DFT results

| Crystal | Symmetry | Case | Functional | Result |
|---|---|---|---|---|
| MgSe₂(101) slab | Pnnm | Se-terminated, with Mg beneath | r2SCAN | shift of the outer Se atoms toward the vacuum, relative to the slab midplane 0.09 Å |
| BaSrPd2P2 | P-3m1 | (10-10) surface, ending in P (out of PdP) over Pd (out of PdP) and BaSr | r2SCAN | shift of the outer P atoms toward the vacuum, relative to the slab midplane -0.24 Å |
| MnSb2O4 | P42/mbc | (210) surface, ending in half a plane of Mn over SbO2 | r2SCAN+U | shift of the outer Mn atoms toward the vacuum, relative to the slab midplane -0.62 Å |
| LiCa₂Si₃(010) slab | Pnnm | Li-terminated, with Ca beneath | r2SCAN | shift of the outer Li atoms toward the vacuum, relative to the slab midplane -0.10 Å |
| NbAs₂ (niobium diarsenide) | C2/m | (001) facet, As-terminated, with Nb beneath | r2SCAN | shift of the outer As atoms toward the vacuum, relative to the slab midplane -0.50 Å |
| orthorhombic barium silicide(100) slab | - | Ba-terminated, with Si beneath | r2SCAN | shift of the outer Ba atoms toward the vacuum, relative to the slab midplane -0.20 Å |
| BaAg₂CuV₂O₈(001) slab | P1̄ | terminated by half a layer of Cu, with O, O, Ag, O, V, O and Ba beneath | r2SCAN | shift of the outer Cu atoms toward the vacuum, relative to the slab midplane -0.61 Å |
| AgRhF₆(111) slab | P1̄ | terminated by 0.5 F (out of AgRhF₂), with half a layer of F, half a layer of AgRhF₂, half a layer of F, 2 F, AgRhF₁.₅ (out of AgRhF₂) and 2 F beneath | r2SCAN | shift of the outer F atoms toward the vacuum, relative to the slab midplane 0.00 Å |
| Ca₂Bi(001) slab | I4/mmm | Ca-terminated, with Bi beneath | r2SCAN+rVV10 | shift of the outer Ca atoms toward the vacuum, relative to the slab midplane -0.11 Å |
| B2 TiRu(111) slab | - | terminated by half a layer of Ru, with Ti beneath | r2SCAN | shift of the outer Ru atoms toward the vacuum, relative to the slab midplane -0.34 Å |
| AuScSnSeS₂(010) slab | Cmcm | Sn-terminated, with Au beneath | r2SCAN | shift of the outer Sn atoms toward the vacuum, relative to the slab midplane -0.01 Å |
| MgAlO(PO4) | P21/c | (110) surface, ending in O over O, O and P | r2SCAN | shift of the outer O atoms toward the vacuum, relative to the slab midplane 0.07 Å |
| ZnC4N2S4O8F12 | P21/c | (100) surface, ending in F over F | r2SCAN+rVV10 | shift of the outer F atoms toward the vacuum, relative to the slab midplane 0.03 Å |
| ErPtZn(100) slab | Pnma | Er-terminated, with Zn beneath | r2SCAN | shift of the outer Er atoms toward the vacuum, relative to the slab midplane -0.20 Å |
| Ga4SbAs3 | P-43m | (100) surface, ending in half a plane of SbAs over 2 Ga | r2SCAN+rVV10 | shift of the outer Sb atoms toward the vacuum, relative to the slab midplane 0.20 Å; shift of the outer As atoms toward the vacuum, relative to the slab midplane -0.02 Å |
| K₂PdCl₄ (potassium chloropalladite) | P4/mmm | (110) facet, terminated by half a layer of K, with Cl beneath | r2SCAN+rVV10 | shift of the outer K atoms toward the vacuum, relative to the slab midplane -0.31 Å |
| NpP | Fm-3m | (110) surface, ending in NpP over NpP | r2SCAN | shift of the outer P atoms toward the vacuum, relative to the slab midplane -0.15 Å; shift of the outer Np atoms toward the vacuum, relative to the slab midplane -0.19 Å |
| SrGaAlTe₄(210) slab | P4/nbm | Te-terminated, with Sr (out of SrGaAl), Te, Te, GaAl (out of SrGaAl) and Te beneath | r2SCAN+rVV10 | shift of the outer Te atoms toward the vacuum, relative to the slab midplane 0.07 Å |
| Sc₅O₇(101) slab | C2/m | O-terminated, with O and O beneath | r2SCAN | shift of the outer O atoms toward the vacuum, relative to the slab midplane -0.23 Å |
| monoclinic SiP2O7 | P21/c | (110) surface, ending in O over half a plane of O, O, PO, PO, half a plane of O and O | r2SCAN | shift of the outer O atoms toward the vacuum, relative to the slab midplane 0.00 Å |
| Cr₃Rh(110) slab | Pm3̄n | terminated by half a layer of Rh, with Cr beneath | r2SCAN | shift of the outer Rh atoms toward the vacuum, relative to the slab midplane -0.13 Å |
| BaIn₂O₄(011) slab | P2₁/c | terminated by O (out of BaIn₂O₂), with BaIn₂O (out of BaIn₂O₂) and 2 O beneath | r2SCAN | shift of the outer O atoms toward the vacuum, relative to the slab midplane 0.08 Å |
| BaCu2Ge2O7 | Pnma | (001) surface, ending in 2 O over 2 Cu | r2SCAN | shift of the outer O atoms toward the vacuum, relative to the slab midplane 0.08 Å |
| SrCaCrF₇(001) slab | Pnma | Ca-terminated, with 2 F beneath | r2SCAN+U | shift of the outer Ca atoms toward the vacuum, relative to the slab midplane -0.34 Å |